With r2SCAN+rVV10, we obtain for Al2WNb3C2 [P3m1] a density of states N(E) averaged over approximately E_F ± 0.4 eV of 0.356 states/eV per atom.